First-principles data

## Ru (P63/mmc), C-Cl pair (interstitial C and Cl off-centre on a vacant Ru site), 96-site supercell, 3.51 Å apart, sharing no host neighbours, C beside 6 Ru, Cl beside 3 Ru
r²SCAN results
remark: not checked against measurements; may include binding to the vacancy beside Cl; the interaction reaches far, so further shells and periodic images may matter
pair binding energy (positive when binding is favorable): 0.258 eV

## one N atom on free-standing graphene with a six-atom hole (one ring) whose 6 rim atoms are replaced by O
rev-vdW-DF2 on r2SCAN+rVV10 geometries results
remark: barely checked against measurements
energy required to remove the atom from its most stable site to the free-atom state: 3.31 eV

## one Pb atom on suspended single-layer 1H-MoTe₂ with one O substituting for Te on the upper side
HSE06+rVV10 on r2SCAN+rVV10 geometries results
remark: the same calculation in r2SCAN+rVV10 missed its lab check
−ΔE_ads at the most stable site, relative to the free atom: 1.80 eV
energy of the lowest-energy site referenced to the adatom on the pristine sheet: -0.61 eV

## cubic Mo (Im-3m, no. 229), substitutional Cu-Cl pair (both on Mo sites), 108-site supercell, 2.98 Å apart, on lattice sites 2.73 Å apart, sharing no host neighbours
PBEsol on rescaled r2SCAN geometries results
remark: the same calculation in r2SCAN missed its lab check on indium's pairs in Cu and Ag
pair binding energy (positive when binding is favorable): 0.121 eV

## one Ga atom on free-standing monolayer 1H-MoS₂ with O substituting both S atoms of one column
HSE06+rVV10 on r2SCAN+rVV10 geometries results
remark: the same calculation in r2SCAN+rVV10 missed its lab check
−ΔE_ads at the most stable site, relative to the free atom: 1.98 eV
saddle-point energy for passing through, measured from the free-atom limit: 2.60 eV
energy of the lowest-energy site referenced to the adatom on the pristine sheet: -0.47 eV
relative energy of the pass-through transition state (zero: adatom on pristine sheet): 4.11 eV

## cubic Ir (Fm-3m, no. 225), pair of hydrogen and nitrogen interstitials, 108-site supercell, 2.08 Å apart, sharing 2 host neighbours, H beside 4 Ir, N beside 4 Ir
PBEsol on rescaled r2SCAN geometries results
remark: not checked against measurements
pair binding energy (positive when binding is favorable): -0.378 eV

## cubic RuAl (Pm-3m, no. 221), pair of carbon and nitrogen interstitials, CsCl type structure, 108-site supercell, 2.38 Å apart, sharing 1 host neighbour, C beside 2 Al and 4 Ru, N beside 2 Al and 2 Ru
PBEsol on rescaled r2SCAN geometries results
remark: not checked against measurements
pair binding energy (positive when binding is favorable): -0.858 eV

## cubic Al (Fm-3m, no. 225), interstitial-substitutional O-P pair (P on the Al site), 108-site supercell, 4.57 Å apart, sharing 1 host neighbour, O beside 4 Al
RPBE on rescaled r2SCAN geometries results
remark: not checked against measurements
pair binding energy (positive when binding is favorable): 0.033 eV

## one C atom on free-standing monolayer 1H-WSe2 with one Se vacancy in the upper face
r2SCAN+rVV10 results
remark: barely checked against measurements
energy required to remove the atom from its most stable site to the free-atom state: 7.48 eV

## Pb single atom + V_S(top) in free-standing 1T-TiS₂ monolayer
rev-vdW-DF2 on r2SCAN+rVV10 geometries results
remark: the same calculation in r2SCAN+rVV10 missed its lab check
−ΔE_ads at the most stable site, relative to the free atom: 3.31 eV
saddle-point energy for passing through, measured from the free-atom limit: 0.28 eV
energy of the lowest-energy site referenced to the adatom on the pristine sheet: 0.09 eV
relative energy of the pass-through transition state (zero: adatom on pristine sheet): 3.68 eV

## one Zn atom on free-standing monolayer 1H-MoTe2 with two Te vacancies, one in each face and as close as they can be
HSE06+rVV10 on r2SCAN+rVV10 geometries results
remark: the same calculation in r2SCAN+rVV10 missed its lab check; at its deepest site the atom has taken the place of one Mo, which it pushed off
−ΔE_ads at the most stable site, relative to the free atom: 1.72 eV
energy of the lowest-energy site referenced to the adatom on the pristine sheet: -1.46 eV

## one Sr atom on free-standing monolayer 1H-WS2 with O in place of one S of the upper face
rev-vdW-DF2 on r2SCAN+rVV10 geometries results
remark: the same calculation in r2SCAN+rVV10 missed its lab check
−ΔE_ads at the most stable site, relative to the free atom: 1.60 eV
saddle-point energy for passing through, measured from the free-atom limit: 6.97 eV
energy of the lowest-energy site referenced to the adatom on the pristine sheet: -0.75 eV
relative energy of the pass-through transition state (zero: adatom on pristine sheet): 7.83 eV